DFT (r2SCAN) run on Fe2BeB2 (P4/mbm) finished: modulus of rigidity (G) = 170 GPa, E = 412 GPa
DFT (r2SCAN) run on Ba21OSe6S8F12 (P-31m) finished: modulus of rigidity (G) = 25 GPa, E = 63 GPa
DFT (r2SCAN) run on SrAu2SiS4 (I222) finished: modulus of rigidity (G) = 10 GPa, E = 26 GPa
DFT (r2SCAN) run on Mg2RhGa intermetallic (Fm-3m) finished: modulus of rigidity (G) = 24 GPa, E = 66 GPa
DFT (r2SCAN) run on CoCu6Sn6Sb2 (P-3m1) finished: modulus of rigidity (G) = 28 GPa, E = 76 GPa
DFT (r2SCAN) run on Hf5W2C6O2 (R-3m) finished: modulus of rigidity (G) = 121 GPa, E = 284 GPa
DFT (r2SCAN) run on Si3As2H6 (I-43m) finished: modulus of rigidity (G) = 1 GPa, E = 4 GPa
DFT (r2SCAN) run on Ti2CuAu intermetallic (P4/nmm) finished: modulus of rigidity (G) = 62 GPa, E = 163 GPa
DFT (r2SCAN) run on Tb4Ga13 (Im-3m) finished: modulus of rigidity (G) = 14 GPa, E = 41 GPa
r2SCAN+rVV10 run on BaRhCu intermetallic (Imma) finished: modulus of rigidity (G) = 24 GPa, E = 67 GPa
DFT (r2SCAN) run on TiWC2 (titanium tungsten carbide) (R-3m) finished: modulus of rigidity (G) = 224 GPa, E = 548 GPa
r2SCAN+U run on CaVO2 (calcium vanadium oxide) (R-3m) finished: modulus of rigidity (G) = 98 GPa, E = 240 GPa